Computed values

According to PBEsol, SrRhO6I (No. 149) has a bulk modulus of 102 GPa.
According to PBEsol, SrAg2O2 (I41/amd) has a bulk modulus of 76 GPa.
According to HSE06, In3Ir2Ag (No. 123) has a bulk modulus of 120 GPa.
According to PET-OMat-S (machine-learned potential), HfMnGa (No. 107) has a bulk modulus of 164 GPa.
At the PET-OMat-S (machine-learned potential) level, NaLiZnSiSe4 (Pc) shows a bulk modulus of 32 GPa.
At the PBEsol level, RbBaSrO6I (No. 146) shows a bulk modulus of 47 GPa.
According to MACE-MPA-0 (machine-learned potential), Li3Sc3Ag3AlGa2 (No. 44) has a bulk modulus of 71 GPa.
According to PET-MAD-S 1.6 (machine-learned potential), ZrTiZnGa (No. 119) has a bulk modulus of 105 GPa.
At the PBEsol level, yttrium orthoniobate (No. 65) shows a bulk modulus of 182 GPa.
At the MACE-MPA-0 (machine-learned potential) level, In4BAs5 (I-4) shows a bulk modulus of 59 GPa.
At the PET-OMat-S (machine-learned potential) level, Sr4SbCl5 (No. 71) shows a bulk modulus of 25 GPa.
At the HSE06 level, CaHfSb (No. 129) shows a bulk modulus of 66 GPa.
At the PBEsol level, Al6N2P3As (No. 156) shows a bulk modulus of 99 GPa.
According to PBEsol, Sc4Ti4Si3Ge (I4mm) has a bulk modulus of 107 GPa.
According to MACE-MPA-0 (machine-learned potential), TaNiSi (No. 189) has a bulk modulus of 209 GPa.
According to PBEsol, ordered Al0.25Ga0.75O (No. 1) has a bulk modulus of 80 GPa.